DFT results

GGA-PBEsol gives KNaGe2H6 (Pm) (remark: doubtful: the cell and its end members may not have kept one structure) an energy of mixing from KGeH3 and NaGeH3 in the P21/m structure of 10.52 meV/atom.